Simulation summary

[transition-state theory on HSE06-D3(BJ)//r2SCAN+rVV10 with a ωB97M-V cluster correction] Si(110) surface with each topmost Si atom bonded to one H atom, etch step (*Si)(*SiH)2Si(NH2) + HCl(g) → (*Si)(*SiH)SiCl(NH2) + *SiH2 (HCl breaking the Si-Si chain bond), A_cell = 1.25 nm² (remark: r2SCAN+rVV10 missed its lab check on barriers): common logarithm of the rate in s⁻¹ per empty site for crossing the barrier from the gas at 1 Torr and 25 °C = -20.9, common logarithm of the rate in s⁻¹ per empty site for crossing the barrier from the gas at 1 Torr and 250 °C = -10.7, common logarithm of the rate in s⁻¹ per empty site for crossing the barrier from the gas at 1 Torr and 600 °C = -5.3, common logarithm of the rate coefficient in s⁻¹ for crossing the barrier from the adsorbed state at 25 °C = -15.5, common logarithm of the rate coefficient in s⁻¹ for crossing the barrier from the adsorbed state at 250 °C = -3.3, common logarithm of the rate coefficient in s⁻¹ for crossing the barrier from the adsorbed state at 600 °C = 3.2
[transition-state theory on r2SCAN+rVV10] OH-terminated α-cristobalite SiO2(101) with 4.9 OH nm⁻² as single silanols, reaction O-Si(OMe)3* + H2O → O-Si(OH)(OMe)2* + MeOH (co-reactant's ligand exchange; following O-H* + Si(OMe)4 → O-Si(OMe)3* + MeOH; the grafted Si is bonded to one O of the surface), A_cell = 1.63 nm² (remark: this method missed its lab check on barriers; a higher saddle may lie on the way): log_10 r for barrier crossing from the gas phase (r in s⁻¹ per unoccupied site, p = 1 Torr, T = 100 °C) = -4.4, log_10 r for barrier crossing from the gas phase (r in s⁻¹ per unoccupied site, p = 1 Torr, T = 200 °C) = -3.5, log_10 r for barrier crossing from the gas phase (r in s⁻¹ per unoccupied site, p = 1 Torr, T = 300 °C) = -2.9, log_10 r for barrier crossing from the gas phase (r in s⁻¹ per unoccupied site, p = 1 Torr, T = 400 °C) = -2.5, common logarithm of the rate coefficient in s⁻¹ for reaction from the adsorbed state at T = 100 °C = -3.0, common logarithm of the rate coefficient in s⁻¹ for reaction from the adsorbed state at T = 200 °C = -0.1
[transition-state theory on HSE06-D3(BJ)//r2SCAN+rVV10 with a ωB97M-V cluster correction] Ge(111) surface with each topmost Ge atom bonded to one H atom, etch step (*Ge)GeH3 + HF(g) → *GeH + GeH3F(g) (HF breaking the last Ge-Ge back bond), A_cell = 1.25 nm² (remark: r2SCAN+rVV10 missed its lab check on barriers): common logarithm of the rate in s⁻¹ per empty site for crossing the barrier from the gas at 1 Torr and 25 °C = -26.9, common logarithm of the rate in s⁻¹ per empty site for crossing the barrier from the gas at 1 Torr and 250 °C = -14.3, common logarithm of the rate in s⁻¹ per empty site for crossing the barrier from the gas at 1 Torr and 600 °C = -7.4, common logarithm of the rate coefficient in s⁻¹ for crossing the barrier from the adsorbed state at 25 °C = -19.8